DFT results

Task: estimate the PET-OMAD-S (machine-learned potential) result for Al6P2AsSb3 (space group P3m1) (+3% biaxial strain in the (11-20) plane) (remark: without LO-TO splitting).
Answer: highest zone-center phonon 390 cm-1

Task: estimate the PBEsol result for In3AsS2 (space group Immm) (on the lattice of Sc3AsS2) (remark: without LO-TO splitting).
Answer: highest zone-center phonon 306 cm-1

Q: What does PET-MAD-S 1.6 (machine-learned potential) give for TiRhPt (space group P63/mmc) (remark: without LO-TO splitting)?
A: The highest zone-center phonon is 226 cm-1.

Task: estimate the r2SCAN result for Nb3IrNi2 (space group P4/mmm) (remark: without LO-TO splitting).
Answer: highest zone-center phonon 231 cm-1